First-principles data

monoclinic Al3CaPd (space group P21/m) / r²SCAN / mean atomic volume 19 A^3/atom
orthorhombic CoSc2Zr (space group Pnma) / r²SCAN / optical dielectric constant (real part, 633 nm) 0.93 / optical dielectric constant (imaginary part, 633 nm) 24
trigonal Cl6MgRbTl (space group P312) / r2SCAN+rVV10 / electron DOS effective mass 1.1 m₀ / effective density of states at the conduction band edge at 300 K 2.9e+19 per cm³ / energy separation to the next conduction band 3.76 eV / hole eff. mass 6.4 m₀ / hole DOS effective mass 18 m₀ / effective density of states for holes at T = 300 K 2e+21 per cm³
monoclinic As2PdSn (space group C2/m) / HSE / bandgap calculated with spin–orbit coupling (SOC) 0.00 eV
triclinic copper(II) tantalate (CuTa2O6) (space group P-1) / r2SCAN+U / largest on-site spin moment (sphere-integrated) 0.73 Bohr magnetons
orthorhombic LiO2Tb (space group Pnma) / r²SCAN / C11 228 GPa / C12 74.1 GPa / C13 95.3 GPa / C22 240 GPa / C23 68.7 GPa / C33 201 GPa
monoclinic AmI4La (space group C2/c) / r2SCAN+rVV10 shifted to the HSE06 gap / zero-frequency electronic refractive index 3.23 / high-frequency dielectric constant ε∞ 10.4 / refractive index at 589 nm 2.24 / zero-frequency electronic birefringence Δn(0) 1.844 / birefringence Δn at 589 nm 0.730 / energy at which direct absorption first reaches 1 per micrometre 0.58 eV
rhombohedral BiIn2O6Sr (space group R3) / HSE / calculated band gap 0.9 eV
tetragonal Pd6SbV (space group P4/mmm) / r²SCAN / average volume of vanadium atoms by Bader partitioning 10.3 Å3 / average volume of palladium atoms by Bader partitioning 16.0 Å3 / average volume of antimony atoms by Bader partitioning 17.1 Å3
orthorhombic Ga3Ir (space group Imm2), 193Ir Mössbauer spectrum / r²SCAN / Ir Mössbauer isomer shift with respect to iridium metal -0.67 mm/s
trigonal cesium bismuth molybdate (CsBiMo2O8) (space group P-3) / r²SCAN / hole effective mass in the ab plane 3.8 m₀ / c-axis hole effective mass 39 m₀
Fr2Li3Br5 (space group C2/m) / r2SCAN+rVV10 / calculated minimum direct energy gap 4.76 eV / bandgap calculated with spin–orbit coupling (SOC) 4.62 eV / calculated smallest direct gap including spin–orbit coupling (SOC) 4.62 eV